## HfPt$_{2}$S$_{3}$Se$_{3}$ (space group Cm), 2D form, 2-layer
rVV10 results
cleavage energy: 0.45 J m-2

## RuFeIr$_{4}$(110) (space group Pmmm), 4.4 Å thick
PBEsol+DMFT results
largest persistent d-electron local moment in the paramagnet: 2.204 μB
highest instantaneous on-site magnetic moment of the d electrons: 2.618 μB

## ScCu$_{4}$Ga$_{3}$O$_{8}$ (space group P2/m), point defect Cd$_\text{Ga}$ (site 3 of 3), 1/6 substitution
r2SCAN+D3(BJ)-ATM results
energy of substitution: 2.96 eV

## YSc$_{2}$InN (space group P4/mmm), neutral point defect Y$_\text{Sc}$, 30-atom cell, μ$_{i}$ = μ$_{i}$(pure element)
optB88-vdW results
remark: doubtful: it includes the strain energy of another functional's geometry
defect formation energy: 0.28 eV